1. Cs$_{2}$RbCr$_{3}$Se$_{6}$ [Cm]: hybrid DFT (HSE06) mean distance from Rb to its 6 nearest neighbours 3.469 Å, mean distance from Cs to its 6 nearest neighbours 3.488 Å